When an As dangling bond with one As, one Ga and one In back-bond near the Al2O3/As-terminated In0.5Ga0.5As(001) interface (1.4 Å into the In0.5Ga0.5As from interface 2, the lower As-terminated (001) face of In0.5Ga0.5As against Al2O3, total charge 0, reaction: among the atoms of As• + H2S, a step that forms As-S) is calculated with DFT-HSE06 (remark: one path at one site in one model; a more direct path may be much lower; a doubtful saddle; no saddle lies above both ends; not checked against measurements), the energy at the top of the minimum-energy path relative to the unreacted neutral dangling bond and isolated H2S is 0.07 eV.